* ordered RbAgCd₀.₅Hg₀.₅Se₂ in C222, #21: DFT (LDA) (remark: doubtful: it includes the strain energy of another functional's geometry) energy relative to the composition-weighted average of RbAgHgSe₂ and RbAgCdSe₂ in their I4̄m2 forms 0.912 meV/atom